Simulation summary

gaseous InF3(NCMe), name: (acetonitrile)trifluoroindium by binary-encounter-Bethe (BEB) theory on G0W0 levels//ωB97X-D3(BJ) (remark: not checked against measurements) → electron energy at the peak of the ionization cross section 102 eV